Task: estimate the r2SCAN meta-GGA result for a neutral vacancy on the Mg sublattice (site 2 of 4) in ordered Cd₀.₂Mg₀.₈S (space group Cm) (periodic cell with 30 atoms).
Answer: computed widest band gap in the vicinity of the Fermi level 2.866 eV and computed electronic gap between occupied and empty levels 0.000 eV

Task: estimate the DFT (PBEsol) result for PbGe3O8 (space group Immm).
Answer: length of lattice vector a 6.043 Å, unit-cell parameter b 6.399 Å and cell parameter along the c axis 6.565 Å

Q: What does r2SCAN+D3(BJ) give for a sheet of monoclinic InSe (space group C2/m) (2 layers)?
A: The cleaving energy is 0.41 J/m².

Q: What does DFT (PBE) give for ordered Mo₀.₅W₀.₅O₃ (space group P4mm) (remark: doubtful: the gap is so narrow that the bands may be inverted)?
A: The m_h* (harmonic average over directions) is 1.674 m₀.

Task: estimate the PW91 result for ordered Zr₀.₅Ti₀.₅Li (space group Imma).
Answer: longitudinal acoustic velocity (polycrystalline average) 4.178 km s⁻¹, transverse elastic wave velocity in the polycrystal 2.309 km s⁻¹ and θ_D from the mean sound velocity 282.0 K

Task: estimate the r2SCAN+SOC result for a (10-10) film of TiReSi (ca. 8 Å thick, in the ordered crystal's own setting, outermost Re sites occupied by W).
Answer: electron work function 4.60 eV

Q: What does DFT (PBE) give for Cd on the Fe site in alpha-BiFeO₃ (1-in-6 replacement)?
A: The length of lattice vector a is 5.665 Å, the cell parameter along the c axis is 14.27 Å, the average distance from the dopant site to its 6 nearest neighbors is 2.295 Å and the volume change per atom is 3.538 %.

Task: estimate the DFT (PBEsol) result for Zn substituting for Cd in chalcopyrite CdSiAs2 (space group I-42d) (1 in 8).
Answer: ΔE_sub -0.14 eV

Task: estimate the DFT (PBEsol) result for Ti on the Hf site in HfTa₄C₅ (space group R3̄m) (1-in-4 replacement).
Answer: ΔE_sub 0.22 eV

Q: What does r2SCAN meta-GGA give for the (110) surface of Al (space group Fm-3m) (8.5 Å film)?
A: The electron work function is 3.97 eV.
Measurements on the (110) surface of Al (Fm-3m) find a work function of 4.28 eV (fcc, (110) face).

Q: What does DFT (PBE) give for a neutral vacancy on the Mo sublattice (13-fold site) in ordered VMo₄Ge₁.₅Si₁.₅ (space group C2) (32-atom cell, chemical potentials of the pure elements)?
A: The E_f is 1.58 eV.

Task: estimate the vdW-DF result for ordered Mn₂RuSi₀.₅Ge₀.₅ (space group P4̄m2) (remark: doubtful: the average over energy may be far from the value at the Fermi level itself, and can even change the other way).
Answer: spin polarization near E_F 78.64 %